## tetragonal ordered Cs0.5Rb0.5F in P4/mmm, No. 123
PBE results
energy of mixing from RbF and CsF in the Fm-3m structure: 13.73 meV/atom